Relaxed structures from a DFT study of the gas-phase protolysis HfI4 + CH3CH2OH → Hf(CH3CH2O)I3 + HI

They can include metastable forms and fragments. Learned potentials proposed many of the starting structures.

A free molecule (2 C, 5 H, 1 Hf, 3 I and 1 O atoms, singlet), relaxed in ωB97X-D3(BJ):
12
pbc="F F F"
Hf 1.097 1.776 0.511
C -0.775 -1.705 0.068
H -1.238 -1.389 1.016
H -1.373 -2.528 -0.354
H 0.236 -2.084 0.286
C -0.715 -0.547 -0.911
H -0.254 -0.854 -1.864
H -1.723 -0.159 -1.132
O 0.053 0.517 -0.381
I 1.887 0.671 2.807
I 3.201 2.364 -1.023
I -0.396 3.939 0.977

The reactants' complex (2 C, 6 H, 1 Hf, 4 I and 1 O atoms, singlet), relaxed in ωB97X-D3(BJ):
14
pbc="F F F"
Hf 1.271 1.5 1.117
I 0.594 0.099 3.294
I -0.289 3.548 0.259
I 3.136 3.059 2.207
I 2.859 0.127 -0.549
C -0.944 -1.385 -1.496
H -1.126 -2.468 -1.582
H -0.072 -1.125 -2.115
H -1.83 -0.863 -1.891
C -0.692 -1.026 -0.047
H -1.538 -1.279 0.61
H 0.206 -1.521 0.344
O -0.427 0.393 0.094
H -1.149 0.942 -0.245
